- slab model of the orthorhombic Pca21 HfO$_{2}$ (111) surface (free-standing, 5 cation layers), polar axis [001], (1×2) surface cell of 90 Å² with 3 × (OH⁻ adsorbed on the P+ surface, H⁺ on the P− surface): r2SCAN on r2SCAN+rVV10 geometries (remark: not checked against measurements) energy of the crystal that it was cut from relative to the bulk monoclinic (P21/c) phase 61.7 meV per cation
- slab model of the orthorhombic Pca21 ZrO$_{2}$ (111) surface (free-standing, 5 cation layers), 46 Å² surface cell with 1 O chemisorbed on each side in a peroxide configuration, polar along [001]: LDA on r2SCAN+rVV10 geometries (remark: not checked against measurements) energy of the crystal that it was cut from relative to the bulk monoclinic (P21/c) phase 40.1 meV per cation
- free-standing (110) slab of tetragonal (P42/nmc) Hf$_{0.5}$Zr$_{0.5}$O$_{2}$ with 8 cation layers, indexing cell: 3.6 × 3.6 × 5.2 Å, cation order: alternating Hf/Zr planes, H$_{2}$O coverage: 2 per 26 Å² cell on each face: one-shot HSE06 on r2SCAN+rVV10 orbitals and geometries (remark: not checked against measurements) energy of the crystal that it was cut from relative to the bulk monoclinic (P21/c) phase 125.9 meV per cation